Simulation summary

SnPbSSe, sheet | rSCAN (remark: doubtful: it includes the strain energy of another functional's geometry) | energy of mixing from Sn2SSe and Pb2SSe as such sheets: -3.796 meV/atom
Pb3SnS2Se2, 2D sheet | rSCAN (remark: doubtful: it includes the strain energy of another functional's geometry) | energy of mixing from Sn2SSe and Pb2SSe as such sheets: -1.053 meV/atom